First-principles data

r²SCAN predicts that monoclinic Pd2Pt3Zn2 in No. 12 has an average Bader charge of Pd of -0.15 e, an average Bader charge of Pt of -0.30 e and an average Bader charge of Zn of 0.60 e.

r²SCAN gives monoclinic Sc6P2N in No. 14 a g(E_F) of 0.68 per eV per atom.

r2SCAN+rVV10 gives monoclinic Ba2SiSe2S2 in No. 11 a distance to the convex hull of 37 meV/atom, a cohesive energy per atom of 4.77 eV per atom and a density ρ of 4.44 g/cm^3.

r²SCAN gives orthorhombic YAgZn2 in No. 63 a g(E_F) of 0.66 per eV per atom.